| Formula | Case | Method | Remark | ¹⁷O quadrupolar coupling constant C_Q [MHz] | EFG asymmetry parameter η |
|---|---|---|---|---|---|
| amorphous InGaZnO4 (cooled at 3 K/ps) | O atom (bonded to 3 In and 1 Ga at 1.84 to 2.55 Å), defect-free, quenched sample 7 | r²SCAN | such values missed their lab check; a learned potential made the glass | 3.59 | 0.26 |